[optB88-vdW] Sc2CuS(001) surface (space group #63), 11.2 Å thick film: DOS near EF (about ±0.2 eV) = 0.653 states/eV per atom
[HSE06] La2Au4Ag3, (001) film, thickness: approx. 7 Å, indexing: ordered cell, substitution: Zn for outermost Au: DOS near EF (about ±0.2 eV) = 0.677 states/eV per atom